First-principles data

crystal & space group & case & functional & remark & result \\
\hline
hexagonal Li3As (lithium arsenide) & P6_3/mmc, #194 & (0001) face, t_film = 7.8 Å & GW (G0W0@r2SCAN) & - & calculated direct gap Eg,dir 2.613 eV \\
CaTi2O4 & Cmcm & Na substituting for Ti, 12.5% Na & DFT-HSE06 & - & average DOS within approximately ±0.4 eV of the Fermi level 0.072 states/eV per atom \\
monoclinic CoIr2(1 0 0) surface & C2/m, #12 & t_film = 9.3 Å & optPBE-vdW & - & average DOS within approximately ±0.2 eV of the Fermi level 1.475 states/eV per atom; electron spin polarization in an energy window around EF -14.76 %; highest spin moment of any atom 1.524 Bohr magnetons \\
tetragonal MgBaAsH & P4/nmm, #129 & neutral interstitial H, 32-atom cell, μi = μi(pure element) & DFT-HSE06 & doubtful: it includes the strain energy of another functional's geometry & defect formation energy 1.40 eV \\
triclinic Sn2Pb8S5Se5 & P-1, #2 & neutral antisite S on the Se sublattice (site 1 of 3), 40-atom cell, μi = μi(pure element) & DFT-PBEsol & - & defect formation energy -0.03 eV \\
tetragonal Ag2SrTe2 & I4/mmm, #139 & - & DFT-PBEsol & - & θD from the mean sound velocity 168.8 K \\
trigonal ZnBeTe2(11-20) surface & P3m1, #156 & t_film = 8.2 Å & DFT-HSE06 & - & calculated direct gap Eg,dir 3.254 eV \\
SrCaS2O8 & P-3m1 & F substituting for O (1-fold site), 1 in 24 & r2SCAN+D3(BJ)-ATM & - & net spin magnetisation per cell 1 Bohr magnetons; highest spin moment of any atom 0.242 Bohr magnetons \\
BaNb7O9 & P4/mmm & Na substituting for Nb (site 1 of 3), 1 in 14 & DFT-HSE06 & - & ΔE_sub 1.31 eV \\
orthorhombic Hf2MgO5(0 0 1) surface & Cmcm, #63 & t_film = 15.5 Å & DFT-r2SCAN & - & ionization potential (IP) 5.64 eV \\
SrCa5Ag6 & P2/m & neutral Sr-on-Ca antisite (site 3 of 3), 24-atom cell & DFT-r2SCAN & - & average outward displacement of the defect's nearest neighbors 0.100 angstrom; largest host-atom relaxation distance 0.109 angstrom \\
orthorhombic PdLaMg2(0 0 1) surface & Cmcm, #63 & t_film = 12.4 Å & DFT-r2SCAN & - & WF 3.29 eV \\
monoclinic PdMnTe4 & C2/m, #12 & - & DFT-HSE06 & doubtful: it includes the strain energy of another functional's geometry & ΔHf -0.30 eV atom⁻¹ \\
monoclinic Hg4CdAs2I4 & P2_1, #4 & neutral antisite Hg on the Cd sublattice, 44-atom cell, μi = μi(pure element) & PET-MAD-S 1.6+D3(BJ) (machine-learned potential) & - & defect formation energy 1.01 eV \\
cubic Cu3Ir4O12 & Im-3, #204 & neutral Cu-site vacancy, 38-atom host supercell & DFT-PBEsol & - & average DOS within approximately ±0.4 eV of the Fermi level 0.815 states/eV per atom \\
rhombohedral Mo2Ti2C3 & R-3m, #166 & N at the C position (next to 6 Ti), site fraction 1/12 & DFT-PBEsol & - & average DOS within approximately ±0.4 eV of the Fermi level 0.314 states/eV per atom \\